Within HSE06 hybrid DFT, Br incorporated on the O sublattice (BrO) in WO3 (tungstia) (P2_1/c) (on the 4e site with 2 W neighbours at a mean 1.97 Å) (remark: this charge state isn't settled) is found to have a nearest-neighbour Br–W distance, charge state +1 of 2.47 angstrom and a Br off-site displacement, q = +1 of 0.77 angstrom.
La incorporated on the Si sublattice (LaSi) in CoSi2 (cobalt disilicide) (Fm-3m) was studied in r2SCAN meta-GGA (remark: not checked against measurements), where its La impurity formation energy, referenced to bulk La and bulk Si equals 3.45 eV.
Within binary-encounter-Bethe (BEB) theory on G0W0 levels//ωB97X-D3(BJ), gaseous TiCp(OMe)3 (name: (cyclopentadienyl)trimethoxotitanium) (remark: not checked against measurements) is found to have a total ionization cross section at an incident electron energy of 10 eV of 0.336 Å², a total ionization cross section at an incident electron energy of 12 eV of 1.75 Å², a total ionization cross section at an incident electron energy of 15 eV of 4.49 Å², a total ionization cross section at an incident electron energy of 20 eV of 10.9 Å², a total ionization cross section at an incident electron energy of 30 eV of 20.4 Å² and a total ionization cross section at an incident electron energy of 50 eV of 28.5 Å².
Within optB88-vdW//rev-vdW-DF2, Al(dmap)Cl adsorbed on Al/Cu-terminated θ-CuAl2(101) (dmap: 1-dimethylamino-2-propoxide) (remark: the same calculation in rev-vdW-DF2 missed its lab check) is found to have a formation energy w.r.t. solid Al and CH4, H2O, NH3, HCl and H2 gases of -0.10 eV.
extra O atom at an interstitial site near the amorphous ZrO2/amorphous Al2O3 interface (0.9 Å into the amorphous Al2O3 from interface 1, bonded to 2 Al + 1 Zr at charge +2, bonded to 3 Al at charge -2, Fermi level at the VBM of amorphous ZrO2, against O2 molecules) was studied in r2SCAN meta-GGA (remark: one site in one model; the defect moves or rebonds away from this site; not checked against measurements), where its E_form(q = +2) equals -0.70 eV and its E_form(q = 0) equals 0.22 eV.
the splitting of surface-bound Si2H6 into adsorbed SiH3SiH2 and one hydrogen adatom on the silicon-terminated (112) face of tetragonal WSi2 precovered with 12.9 oxygen atoms per square nanometer (1.24 nm² cell) was studied in harmonic transition-state theory on optB88-vdW//rev-vdW-DF2 (remark: the same calculation in rev-vdW-DF2 missed its lab check on clean surfaces' barriers; the surface itself rearranges; may include a further rebuilding of the surface), where its log10(k_1/s⁻¹), forward step, T = 200 °C equals -1.6, its log10(k_1/s⁻¹), forward step, T = 300 °C equals 0.9, its log10(k_1/s⁻¹), forward step, T = 400 °C equals 2.7, its 300 °C reverse rate constant per site at unit coverages, log10(k/s⁻¹) equals 0.0 and its log10 of the reactive sticking coefficient at 300 °C, neglecting site blocking by the layer equals -9.3.
The reaction Ti(OiPr)4 → Ti(OiPr)3* + OiPr* (dissociative adsorption) on bare TiN(100) surface (1.16 nm² cell) was studied in r²SCAN+rVV10 (remark: a structure isn't fully relaxed; crowded by its periodic images), where its R(Ti-O) in the transition-state geometry, bond broken equals 3.79 angstrom and its lower limit of the transition-state imaginary frequency equals 48 1/cm.
Within RPBE//rev-vdW-DF2, the reaction CH3CH2I* → CH2CH2I* + H* on Mo(110) precovered with 5.3 I per nm² (1.12 nm² cell) (remark: the barrier may be too high, as the path starts above the reactants' lowest state; the saddle is mainly another motion than the bond's breaking; further bonds break past the saddle; the reactant is unbound in this method, so this means little) is found to have an activation energy from the adsorbed reactant of 0.87 eV.
Within r2SCAN meta-GGA, an O atom (bonded to 3 Ga; 3.51 Å from the defect) at interstitial H (charge -1; as a hydroxyl; nearest metals Ga at 2.6 Å, Ga at 2.6 Å, Ga at 2.8 Å, Ga at 3.4 Å and Zn at 3.4 Å) in a-In–Ga–Zn–O with cation ratio In:Ga:Zn = 2:3:1 (remark: not checked against measurements; a learned potential made the glass; it may ionize in a larger cell; metals trap two of the electrons, and in HSE06 such forms are almost never as stable as charge +1; without the cell's charged background, about 0.2 eV higher per unit of positive charge; with the core hole its sign may differ) is found to have a ΔE_B(O 1s, initial state) with respect to the pristine-film O average of 0.02 eV and an initial-state chemical shift of the O 1s XPS binding energy from the same atom's defect-free value of 0.04 eV.
Within r²SCAN ΔSCF on r²SCAN+rVV10 geometries, a W atom (in F5W; bonded to 5 F, and to 2 O of the surface) of reacted WF6 (split into F5W (on Al and O) and F (on Al)) on Al2O3 (amorphous, bare surface) (coverage 0.90 per nm²) (remark: its lab check passed, but had no case like this; one small patch, and a learned potential made the glass; its calibration, in a metal, may not carry over; other products may be lower; less sure, as electrons probably drifted into a level that the hole pulls down; functionals disagree widely; less sure for a transition metal in a compound) is found to have an E_B(W 4f7/2) (adsorbate-free surface E_vac = 0, calibrated to one experimental line) of 43.27 eV.
Within r²SCAN+rVV10, the band of the C-C stretch of CH bonded to two C and Co (mixed with the bend of CH bonded to two C and Co; the higher in wavenumber of 2 such; 2 modes per cell) at the reacting site after the step CoCp(CO)2 → Co(C5H5)(CO)* + CO* on clean Rh(111) surface (1.0 nm² cell) (remark: such values missed their lab check in r2SCAN+rVV10; the product may have lower forms) is found to have a lowest harmonic frequency in the band of 1364 1/cm and a max. harmonic freq. in the band of 1372 1/cm.
Within rev-vdW-DF2, the band of the bend of OH bonded to two Hf (the 2nd highest in wavenumber of 4 such; one mode per cell) at the reacting site after the step O-H* + O-HfCl3* → (O)2HfCl2* + HCl (earlier: HfCl4 binds at O-H and loses Cl as HCl; one surface proton had also moved) on hydroxylated monoclinic HfO2(001), with 7.6 bridging OH per nm² (1.1 nm² cell) (remark: not checked against measurements; the product may have lower forms) is found to have an infrared intensity per cell for polarization perpendicular to the surface of 33 km/mol.
Ga on Si's site next to Sn on Si's site in alpha-quartz SiO2 (P3221) (charge 0, spin 1/2, about C1 symmetry, nucleus: Ga with 4 O at 1.75 to 1.98 Å, part of the defect, 1.98 Å from the atom with the most spin) was studied in HSE06 hybrid DFT (remark: the isotropic part lacks core polarization), where its Fermi contact term for ⁶⁹Ga equals -47.9 MHz and its ⁶⁹Ga anisotropic hyperfine parameter b (A∥ = a + 2b) equals -1.35 MHz.
A C atom (in CH3In; bonded to 3 H and In) of reacted InMe3 (split into CH3In (on N) and 2 × CH3 (on Si)) on adsorbate-free β-Si3N4(10-10) (coverage 0.76 per nm²) was studied in PBEsol ΔSCF on r²SCAN+rVV10 geometries (remark: its lab check passed, but had no case like this; other products may be lower), where its E_B(C 1s) (adsorbate-free surface E_vac = 0, calibrated to one experimental line) equals 290.87 eV.
Within r²SCAN on r²SCAN+rVV10 geometries, a Si atom (bonded to O and 3 C) of intact adsorbed SiMe3(OH) on clean NiSi(010) slab (Miller indices referred to the Pnma cell with b shortest) (coverage 0.89 per nm²) (remark: the thin slab distorts; the surface is metastable, as it has a lower form; the hole is probably overscreened in this small cell) is found to have a net Bader charge of the core-ionized silicon atom, core-hole charge included of 2.08 e and a number of electrons gained by the adsorbate on core-hole formation from Bader analysis, which overestimates the charge transfer of 0.40.
Within optB88-vdW//rev-vdW-DF2, the reaction Ir(cod)* → Ir* + cod* on Ir(100) (cod: 1,5-cyclooctadiene) (remark: this method puts whole depositions too far uphill) is found to have a reaction energy with each species adsorbed separately of 0.50 eV.
Within r²SCAN-D4//ωB97X-D3(BJ), the gas-phase ligand exchange Co(Me-amd)2 + Al(CH3)3 → Co(Me-amd)(CH3) + Al(Me-amd)(CH3)2 (Me-amd: N,N'-dimethylacetamidinate) (remark: not checked against measurements) is found to have a transition-state enthalpy at 298 K relative to the separated reactants, quartet path, step 2 of 2 of -84.3 kJ mol⁻¹.
A C atom (bonded to 3 H and N; one of 8 alike) of intact adsorbed Hf(NMe2)4 on clean W(110) surface (coverage 0.88 per nm²) was studied in PBEsol ΔSCF on r²SCAN+rVV10 geometries (remark: not checked against measurements; at best metastable, as a reacted form is lower; the hole is probably overscreened in this small cell; a charge-transfer final state, so the main line may lie higher), where its core-level C 1s binding-energy shift (relative to C bonded to 3 H and N in gaseous Hf(NMe2)4, a mean over 8 such atoms, after adding the adsorbate-free surface's work function) equals 0.40 eV.
Ca incorporated on the Hf sublattice (CaHf) in CdI2-type hafnium(IV) sulfide (with the pure elements as reservoirs) was studied in rev-vdW-DF2 with HSE06 band edges (remark: not checked against measurements), where its defect formation energy E^f for a mid-gap Fermi level equals 1.69 eV and its energetically most favorable charge state, Fermi level halfway between VBM and CBM equals -2 e.
A Cl atom (bonded to Hf; one of 4 alike) of intact adsorbed HfCl4 on H-covered Ge(100)-p(2×1) with all dimers doubly occupied (one H per dimer Ge) (coverage 0.78 per nm²) was studied in HSE06 ΔSCF on r²SCAN+rVV10 geometries (remark: its lab check passed, but had no case like this), where its E_B(Cl 2p3/2) (adsorbate-free surface E_vac = 0, calibrated to one experimental line) equals 204.29 eV.
An O atom (bonded to 3 In and 1 Ga; 2.97 Å from the defect) at an O vacancy (charge +2; the missing O was bonded to 2 In and 1 Ga; nearest metals In at 2.3 Å, Ga at 2.3 Å, In at 2.4 Å, Ga at 3.2 Å and In at 3.4 Å) in amorphous In-Ga-O with In:Ga = 3:1 was studied in r2SCAN meta-GGA (remark: not checked against measurements; a learned potential made the glass; includes a lasting rearrangement of the glass; without the cell's charged background, about 0.2 eV higher per unit of positive charge; with the core hole its sign may differ), where its ΔE_B(O 1s, initial state) with respect to the pristine-film O average equals 0.48 eV and its initial-state chemical shift of the O 1s XPS binding energy from the same atom's defect-free value equals 0.44 eV.
gaseous PH2(NiPr2) (name: (diisopropylamino)phosphine) was studied in B2GP-PLYP-D3(BJ)//ωB97X-D3(BJ) (remark: not checked against measurements), where its ionization energy without geometry relaxation equals 8.10 eV.
An O atom (neighbours Ga at 1.88 Å (which has 4 O), Zn at 1.97 Å (4 O), Zn at 2.02 Å (4 O), Zn at 2.42 Å (5 O)) in amorphous Ga-Zn-O with Ga:Zn = 1:2 (defect-free, quenched sample 7) was studied in r2SCAN meta-GGA (remark: not checked against measurements; a learned potential made the glass), where its ΔE_B(O 1s, initial state) with respect to the pristine-film O average equals -0.19 eV.
Within PBEsol on HSE06 geometries, the complex formed by Ca incorporated on the Ga sublattice and Cl incorporated on the O sublattice (CaGa–ClO) in monoclinic gallium sesquioxide (charge +1, spin 1/2, on the O site with 3 Ga at a mean 1.91 Å and the Ga site with 6 O at a mean 2.00 Å, about C1 symmetry, nucleus: O with 2 Ga at 1.91 to 2.07 Å and 1 Ca at 2.36 Å, with the most spin) is found to have a ¹⁷O isotropic hyperfine coupling constant of -22.7 MHz, an anisotropic ¹⁷O hyperfine coupling constant b (A∥ = a + 2b) of -79.0 MHz, a ¹⁷O quadrupole coupling constant of -6.97 MHz and a spin-up minus spin-down electron count in the atom's Voronoi cell of 0.542 electrons.
Ta at an W site in a-W39Si23N38 (mean over sites) was studied in PBEsol on r²SCAN geometries (remark: not checked against measurements; a learned potential made the glass; sites were chosen for an easy hop of the host's atom), where its E_b(solute–V_W), neighbouring pair, positive for attraction equals -0.17 eV, its E_m (hop into adjacent W vacancy) equals 1.38 eV and its E_a(vacancy hop) − E_a(W self-hop), from barrier difference minus vacancy binding equals 0.11 eV.
Ti impurity in RuSi (ruthenium monosilicide) (Pm-3m) (rich limits set by the pure elements or spontaneous vacancies, ignoring other compounds) was studied in optB86b-vdW on r²SCAN geometries (remark: not checked against measurements), where its Ru-rich equilibrium activation enthalpy of interstitial diffusion, with its most stable site as the zero of energy equals 8.66 eV and its Si-rich equilibrium activation enthalpy of interstitial diffusion, with its most stable site as the zero of energy equals 8.06 eV.
An O atom (bonded to 1 Ga and 3 Zn; 3.15 Å from the defect) at an O vacancy (charge 0; the missing O was bonded to 3 Ga; nearest metals Ga at 1.5 Å, Ga at 1.9 Å, Ga at 2.1 Å, Zn at 3.2 Å and Zn at 3.6 Å) in amorphous Ga-Zn oxide (Ga:Zn = 1:1) was studied in r2SCAN meta-GGA (remark: not checked against measurements; a learned potential made the glass; includes a lasting rearrangement of the glass; with the core hole its sign may differ), where its ΔE_B(O 1s, initial state) with respect to the pristine-film O average equals 0.36 eV and its initial-state chemical shift of the O 1s XPS binding energy from the same atom's defect-free value equals -0.18 eV.
the gas-phase dissociation Mo(CO)4(py) → Mo(CO)3(py) + CO (py: pyridine) was studied in r²SCAN-D4//ωB97X-D3(BJ) (remark: not checked against measurements), where its bond dissociation energy at 0 K equals 1.68 eV.
Within binary-encounter-Bethe (BEB) theory on G0W0 levels//ωB97X-D3(BJ), gaseous GaMe(OMe) (name: methoxo(methyl)gallium) (remark: this method missed its lab check) is found to have a maximum total electron-impact ionization cross section of 11.6 Å².
Within RPBE on r²SCAN geometries, vacancy-assisted Ni migration in TiSi (titanium monosilicide) (Pnma) (on Ti's site, paired with a vacancy of Ti, axes b < c < a, rich limits set by the pure elements or spontaneous vacancies, ignoring other compounds) (remark: the same calculation in r2SCAN missed its lab check; diffusion in real samples may be far faster) is found to have an activation energy for diffusion including vacancy formation in the titanium-rich limit of 5.77 eV and an activation energy for diffusion including vacancy formation in the silicon-rich limit of 4.29 eV.
Within r2SCAN meta-GGA, a Ga atom (bonded to 4 O at 1.82 to 1.89 Å) in a-In–Ga–Zn–O with cation ratio In:Ga:Zn = 1:3:6 (defect-free, quenched sample 8) (remark: such values missed their lab check; a learned potential made the glass) is found to have a gallium-71 quadrupolar coupling C_Q of -9.4 MHz and an electric field gradient asymmetry parameter of 0.53.
Within RPBE on r²SCAN geometries, Sb incorporated on the Ti sublattice (SbTi) in Ti2AlN (P6_3/mmc) (remark: not checked against measurements) is found to have a Sb impurity formation energy, referenced to bulk Sb and bulk Ti of 3.91 eV.